Computed values

Calculations on P21/c-phase HfO<sub>2</sub> with 3.12% of the cation sites taken by Y and 1.56% of the anion sites taken by F (σ = 0, single SQS configuration, Hf<sub>31</sub>YO<sub>63</sub>F) with hybrid DFT (HSE06) (remark: not checked against measurements) yield a pseudocubic lattice parameter, shortest axis of 5.140 Å, a pseudocubic lattice parameter b<sub>pc</sub>, with a<sub>pc</sub> ≤ b<sub>pc</sub> ≤ c<sub>pc</sub> of 5.180 Å and a length of the longest pseudocubic cell edge of 5.312 Å.